Compound	Symmetry	System	Functional	Result
Cd3Mn2Te5	#119	-	r²SCAN+rVV10	Te 5p electron count per atom (filled states) 5.1; centroid of the occupied Te 5p PDOS (E_VBM = 0) -1.95 eV
SbSn2Y4	#122	-	r²SCAN	density of states at the Fermi level with spin-orbit coupling 0.62 per eV per atom
CaO6OsSc	#163	-	r²SCAN	Ca-site V_zz -0.71 ×10²¹ V/m²; asymmetry parameter η of the Ca EFG tensor 0.00; absolute value of the nuclear quadrupole coupling constant of calcium 0.696 MHz; highest-frequency Ca NQR line 0.149 MHz; Sc-site V_zz 1.53 ×10²¹ V/m²; asymmetry parameter η of the Sc EFG tensor 0.00
S3Zr8	#12	-	r²SCAN	Fermi-level DOS projected onto Zr 4d orbitals (per eV per Zr atom) 0.95; Fermi-level DOS projected onto S 3p orbitals (per eV per S atom) 0.062
CoNi2Sc3	#123	-	r²SCAN	shear modulus 57.0 GPa; E-modulus 146 GPa; Poisson's ratio σ 0.28; ρ_calc 5.52 g/cm³; bulk modulus of elasticity 110 GPa; universal elastic anisotropy (A_U) 0.02
Br4Cu3Li	#121	-	r²SCAN	hull distance 40 meV per atom; E_coh 3.00 eV atom⁻¹; ρ_calc 4.64 g/cm³
Cl6KNiTl	#163	-	r²SCAN+U+rVV10 shifted to the HSE06 gap	n_o(589 nm) 1.90; refractive index at 589 nm for light polarized along c 1.83
AuIr4Sc5	#123	193Ir nuclear gamma resonance (NGR) spectrum	r²SCAN	mean IS (vs. metallic Ir) 1.23 mm/s
C7H5O2Cl	P21	-	r²SCAN+rVV10	m_h* (∥ b) 8.4 m_0; effective mass of holes at 10° to the a-axis 11 m_0; hole effective mass m_h* at 10° from the (001) normal 26 m_0
SrMg2Au3	Cmcm	-	r²SCAN	average net Bader charge per Sr atom 1.46 e; average net Bader charge per Mg atom 1.55 e; average net Bader charge per Au atom -1.52 e
Au2Mn	#63	-	r²SCAN	nearest-neighbour bond length d(Mn–Au) 2.79 Å
Be2CsF6Na	#15	-	r²SCAN	nearest-neighbour bond length d(Be–F) 1.51 Å; nearest-neighbour bond length d(Na–F) 2.26 Å; nearest-neighbour bond length d(Cs–F) 2.94 Å
BaZnP	C2/m	-	r²SCAN+rVV10	nearest-neighbour bond length d(Zn–P) 2.39 Å; nearest-neighbour bond length d(Ba–P) 3.21 Å
C8H18Cd2Cl4N2O6	#14	-	r²SCAN+rVV10	single-crystal elastic constant C44 10.9 GPa; single-crystal elastic constant C55 12.0 GPa; single-crystal elastic constant C66 14.2 GPa; single-crystal elastic constant C15 5.0 GPa; single-crystal elastic constant C25 5.8 GPa; single-crystal elastic constant C35 5.9 GPa
Cu4Fe	#166	-	r²SCAN	volume 11.6 Å3/atom
Sr2CuO2(CO3)	I-42m	-	r²SCAN shifted to the HSE06 gap	n_o(589 nm) 2.14; refractive index at 589 nm for light polarized along c 1.76